| Compound | Symmetry | Theory | Result |
|---|---|---|---|
| tetragonal Ca₂Mg₂As₂O | I4/mmm | diffusion Monte Carlo on cohesion (with LDA's fixed nodes) | E_coh (DMC) 3.84 eV/atom |
| SrAl2S4 | Cccm | DD-r2SCANH with spin-orbit coupling | theoretical electronic band gap 5.84 eV |
| triclinic Cu₃InSnSe₅ | P1 | r2SCAN+rVV10 | magnetization M 0.00 μ_B/atom |
| La2MgPdO6 | R-3 | r2SCAN+rVV10 | cell volume per atom 12.1 Å^3/atom |